Computed values

[PBEsol ΔSCF on r²SCAN geometries] orthorhombic Hf₀.₅Zr₀.₅O₂ thin film between (111)-oriented TiN electrodes, with 5.6 additional oxygen atoms per square nanometer, Hf atom (bonded to 5 O at 2.03 to 2.17 Å and 1 F at 2.15 Å; bonded to the added F; 3.0 Å into the orthorhombic Hf0.5Zr0.5O2 from the electrode's outer plane that the polarization points towards) at interstitial F (2.4 Å into the orthorhombic Hf0.5Zr0.5O2 from the electrode's outer plane that the polarization points towards) in a stack (remark: atoms' shifts narrowly missed their lab check; one small model of the interface; the oxide has a head-to-head domain wall; a final state screened by an electron from the metal, up to 1 eV under the poorly screened one; the oxide's binding energies are probably too high): difference of the Hf 4f binding energy from that of gaseous HfF4 (the solid's counted from the Fermi level, and the gas's from the vacuum level) = -8.40 eV
[r2SCAN] Ta₂N in No. 162, vacancy-assisted Ir migration, at a Ta lattice site with a paired Ta vacancy, rich limits bounded by the pure elements or by spontaneously forming vacancies, no competing compounds included (remark: this method missed its lab check; diffusion in real samples may be far faster): activation energy of diffusion with equilibrium vacancies (Ta-rich) = 5.36 eV, activation energy of diffusion with equilibrium vacancies (N-rich) = 3.82 eV
[r²SCAN molecular dynamics] clean MgO(100), one impact of a neutral 25 eV Ar atom, incident along the normal, aimed at a point 0.1 Å from the highest Mg atom, on a line that passes 0.10 Å from Mg at the top and 0.09 Å from O 2.1 Å below the top, slab at 0 K, depths below the host's highest atom, negative above it (remark: the total energy wasn't well conserved; one trajectory, not a mean): kinetic energy of the slab (at 187.1 fs) = 8.15 eV
[rev-vdW-DF2] the reaction SiBr2* → SiBr* + Br* on Mo/Si-terminated tetragonal MoSi2(110) (remark: not checked against measurements): reaction energy (each species adsorbed separately) = -0.07 eV
[r²SCAN+rVV10] Si0.5Ge0.5(100)-(2×1), with one H on each dimer atom, etch step (*Ge)(*Si)Ge(OH)2 + H2O(g) + H2O(g) → (*Ge)Ge(OH)3 + *SiH + H2O(g) (H2O breaking the Ge-Si back bond, with a second H2O as the proton's relay; once the site has reacted with 1 H2O), at the Ge that starts bonded to O at 1.79, O at 1.80, Si at 2.40 and Ge at 2.44 Å, whose 2.40 Å bond breaks, 1.22 nm² cell (remark: one random arrangement of the alloy): lower bound on the transition state's imaginary frequency = 835 cm-1
[LAK on r²SCAN geometries] InGaZnO4 (R3m) with Sb on 4% of the Zn sites (4.9×10²⁰ cm⁻³), crystal with Ga and Zn in separate layers, periodic array of neutral dopants, at the undoped r2SCAN lattice, site symmetry m, no spin-orbit coupling (remark: not checked against measurements): shift of the valence band edge on doping (aligned at the host's cores) = -0.032 eV, spectral weight kept by the valence band edge = 90 %, share of the valence band edge on Sb = 0.0 %, shift of the conduction band edge on doping (aligned at the host's cores) = 0.242 eV, spectral weight kept by the conduction band edge = 73 %, share of the conduction band edge on Sb = 8.7 %
[PBEsol] Rh at the Σ17 (530)[001] STGB in bcc Mo, A = 0.87 nm² per solute (remark: only its sign in r2SCAN was checked against measurements): Rice-Wang change in the work of separation per solute atom (negative if embrittling) (solute at its most stable site on either fracture surface) = -0.15 eV
[r²SCAN on r²SCAN+rVV10 geometries] hydroxyl-covered monoclinic HfO₂(001) with a bridging OH density of 7.6 × 10¹⁴ cm⁻², reacted hexafluoroacetylacetone (enol) (split into C5HF6O2 (on Hf) and H (on O)), θ = 0.95 nm⁻² (remark: other products may be lower): shift of the vacuum level by the adsorbate (relative to the adsorbate-free surface) = 0.35 eV
[RPBE//r²SCAN+rVV10] hydroxylated anatase TiO2(001), with 4.7 terminal OH per nm², reaction O-H* + SiH(NMe2)3 → O-SiH(NMe2)2* + HNMe2 (first ligand exchange), 1.28 nm² cell (remark: r2SCAN+rVV10 missed its lab check on barriers; a barrierless path may exist; a higher saddle may lie on the way; a lower path may exist; the saddle covers only a later part of the step): activation barrier (from the start of the path) = 0.86 eV, transition-state energy (relative to the separated reactants) = 0.72 eV
[DD-r²SCAN] zinc-blende BAs, Si-vacancy pair (Si_{As}–V_{B}), lowest-energy structure taken separately for each charge (remark: not checked against measurements): relaxation volume (charge 0) = -1.7 Å³, slope of the formation energy with tensile biaxial strain in the (001) plane (charge 0) = 24 meV/%, slope of the formation energy with tensile strain under uniaxial stress along [110] (charge 0, minimum over orientations) = -6 meV/%, slope of the formation energy with tensile strain under uniaxial stress along [110] (charge 0, maximum over orientations) = 30 meV/%
[LAK on r²SCAN geometries] amorphous In-Ga oxide (In:Ga = 1:2), In atom (bonded to 7 O; to 6 O without the defect; 2.65 Å from the defect) at interstitial H (charge +1; as a hydroxyl; nearest metals Ga at 2.3 Å, In at 2.7 Å, Ga at 3.1 Å, In at 3.3 Å and Ga at 3.3 Å) (remark: such values missed their lab check, which had only other elements; a learned potential made the glass): quadrupole coupling C_Q of ¹¹⁵In = 238 MHz
[HSE06 on r²SCAN geometries] amorphous indium gallium zinc oxide with an atomic ratio of In:Ga:Zn = 3:2:1, O atom (bonded to 2 In and 1 Ga; 3.79 Å from the defect) at an O vacancy holding one H (charge -1; as H on metal; the missing O was bonded to 1 In and 2 Ga; nearest metals Ga at 1.8 Å, In at 2.4 Å, Ga at 2.8 Å, In at 3.4 Å and Ga at 3.5 Å) (remark: such values missed their lab check; a learned potential made the glass; it may ionize in a larger cell; metals trap two of the electrons, and in HSE06 such forms are almost never as stable as charge +1): quadrupole coupling C_Q of ¹⁷O = 4.35 MHz
[rev-vdW-DF2//r²SCAN+rVV10] (101) surface of α-cristobalite SiO₂ with 4.9 Q³ silanols per nm², reaction Ga-O-H* + Sn(NMe2)4 → Ga-O-Sn(NMe2)3* + HNMe2 (next cycle's ligand exchange; following O-H* + GaMe3 → O-GaMe2* + CH4 and then O-GaMe2* + H2O → O-GaMe(OH)* + CH4 and then O-GaMe(OH)* + H2O → O-Ga(OH)2* + CH4; the grafted Ga is bonded to one O and one OH of the surface), computational cell spanning 1.63 nm^2 (remark: not checked against measurements; the starting surface has a lower form): reaction energy (from the separated reactants to the separated products) = -1.38 eV, reaction energy (from the separated reactants to the adsorbed products, before desorption) = -2.49 eV, desorption energy of the gaseous product = 1.11 eV
[HSE06 ΔSCF on r²SCAN geometries] amorphous InGaZnO4 (cooled at 3 K/ps), O atom (of those within 4 Å) whose 1s level changes most at an O vacancy (charge +2) (remark: not checked against measurements; a learned potential made the glass; some sites aren't minima in HSE06; some sites include a lasting rearrangement of the glass): scatter (1σ) of the core-level O 1s binding-energy shift (over 38 sites) = 0.40 eV
[r²SCAN ΔSCF] monoclinic HfO₂(010) sandwiched between Mo(110) electrodes, O atom (bonded to 4 Hf at 2.10 to 2.33 Å; 2.4 Å from the defect's centre; 4.1 Å into the monoclinic HfO2(010) from the electrode's outer plane) at H on O's site (1.8 Å into the monoclinic HfO2(010) from the electrode's outer plane) in a stack (remark: atoms' shifts narrowly missed their lab check; one small model of the interface; atoms move off their sites; the shift's zero is unsure by a few tenths of an eV): core-level O 1s binding-energy shift (relative to the mean line 3 to 5.5 Å from the metal in the monoclinic HfO2(010) without the defect) = 0.06 eV
[r2SCAN] Zr in No. 194, Bᵢ migration, at the highest-energy saddle point for 3D diffusion, B coordinated by 6 Zr: vibrational energy ħω of B in the fixed host (lower of two modes across the path) = 53 meV, vibrational energy ħω of B in the fixed host (higher of two modes across the path) = 78 meV